DFT results

gaseous Cu(OAc)2, name: bis(acetato)copper by r²SCAN-D4//ωB97X-D3(BJ) (remark: not checked against measurements) → vertical ionization energy 8.82 eV, adiabatic ionization energy 8.37 eV, vertical electron affinity 0.82 eV
gas-phase dissociative ionization e⁻ + Zn(NHtBu) → Zn⁺ + NHtBu + 2 e⁻ by PBE0-D3(BJ)//ωB97X-D3(BJ) (remark: not checked against measurements) → thermochemical threshold energy at 0 K 10.06 eV
rock-salt GaN doped with 25 at.% Sc (cation basis), relaxed lattice parameters and positions (zero stress), one Ga₃₆Sc₁₂N₄₈ SQS, no configurational averaging by PBEsol → lattice constant a 4.292 Å
the gas-phase reaction TaH5 + HF → TaH4F + H2 by transition-state theory on PBE0-D3(BJ) (remark: not checked against measurements; the reactants first form a complex; the barrier from the reactants' complex may be much higher; at the collision or kT/h limit) → log10 of the rate per molecule in s⁻¹ under 100 Pa of the co-reactant (200 °C) 7.0, log10 of the rate per molecule in s⁻¹ under 100 Pa of the co-reactant (300 °C) 6.9
wurtzite-type GaN containing Zr at 12.5% of cation sites and charge-balancing cation vacancies at 4.17% of cation sites, relaxed lattice parameters and positions (zero stress), one Ga₄₀Zr₆N₄₈ SQS, no configurational averaging by HSE06 (remark: this method missed its lab check) → computed band gap (counting any defect levels) 2.81 eV
wurtzite GaN alloyed with Gd at 8.33% of the cation sites, relaxed lattice parameters and positions (zero stress), one Ga₄₄Gd₄N₄₈ SQS, no configurational averaging by r2SCAN (remark: not checked against measurements) → electromechanical coupling kt² 2.7 %
α-quartz SiO2 (P3221), C on O's site, charge -1, spin 1/2, about C1 symmetry, nucleus: Si with 3 O at 1.65 to 1.66 Å and 1 C at 1.74 Å, 1.74 Å from the atom with the most spin by r²SCAN on HSE06 geometries → net spin on the atom (in its Voronoi cell) 0.038 electrons
amorphous Al₂O₃ surface bearing 7.2 OH groups per nm², reaction WOCl4 → WOCl3* + Cl* (with one of the surface's O pulled off it and onto the W in the product's settled form), 1.11 nm² of surface per supercell by r²SCAN+rVV10 (remark: this method missed its lab check on barriers; a higher saddle may lie on the way; includes a surface proton's move; one patch of a glass that a learned potential made; other bonds change too; the slab has a lower form) → activation barrier (from the adsorbed state) 0.62 eV
3C-SiC (F-43m), Ni on Si's site, net spin 1 μB at charge +1 and 2 μB at charge 0 by HISS → mass-weighted displacement ΔQ between the charge states (+1/0) 0.84 amu^½ Å, largest displacement of an atom between the charge states (+1/0) 0.06 Å
bare Si(100), with buckled dimers (p(2×2)), surface Si atom (bonded to 3 Si, and to Cl of the adsorbate; 0.3 Å below the adsorbate-free surface's top heavy atom) beside the adsorbed product of the step HfCl4 → HfCl3* + Cl*, coverage 0.85 per nm² by r²SCAN ΔSCF on r²SCAN+rVV10 geometries (remark: its lab check passed, but had no case like this; the product may have lower forms) → core-level Si 2p3/2 binding energy (from the vacuum level of the adsorbate-free surface, calibrated to one measured line) 105.22 eV, core-level Si 2p3/2 binding-energy shift (relative to the substrate's own line) 0.97 eV, initial-state part of the Si 2p3/2 shift (relative to the substrate's own line) 0.81 eV, final-state (screening) part of the Si 2p3/2 shift (relative to the substrate's own line) 0.16 eV
reaction CHF₂Br(g) + e⁻ → CF₂Br⁺(g) + H(g) + 2e⁻ by PBE0-D3(BJ)//ωB97X-D3(BJ) → thermochemical threshold energy at 0 K 12.49 eV
•Ga≡N3 defect near the interface of Si₃N₄ on polar-face Al₀.₂₅Ga₀.₇₅N, 0.6 Å into the Al0.25Ga0.75N from interface 1, the metal face, (0001), of Al0.25Ga0.75N against Si3N4, total charge 0, reaction: Ga-H + H′2 → Ga-H′ + HH′ by HSE06 (remark: one path at one site in one model; the bonds that change differ from those named; not checked against measurements) → forward barrier 0.91 eV, reverse barrier 0.91 eV, reaction energy (final less initial state) 0.00 eV